Computed values

Ba4GaSb4 (P42/nmc, tetragonal)
functional: r²SCAN+rVV10
absolute value of the nuclear quadrupole coupling constant of gallium: 2.72 MHz
highest nuclear quadrupole resonance frequency of gallium: 1.36 MHz
Sb-site Vzz: 23.2 ×10²¹ V/m²
(Vxx − Vyy)/Vzz at the Sb site: 0.21
absolute value of the nuclear quadrupole coupling constant of antimony: 305 MHz
highest nuclear quadrupole resonance frequency of antimony: 90.8 MHz

LaMnRuGe2 (I-4m2, tetragonal)
functional: r²SCAN
absolute value of the nuclear quadrupole coupling constant of manganese: 13.5 MHz
highest nuclear quadrupole resonance frequency of manganese: 4.05 MHz
Ru-site Vzz: -1.36 ×10²¹ V/m²
(Vxx − Vyy)/Vzz at the Ru site: 0.00
absolute value of the nuclear quadrupole coupling constant of ruthenium: 15.1 MHz
highest nuclear quadrupole resonance frequency of ruthenium: 4.54 MHz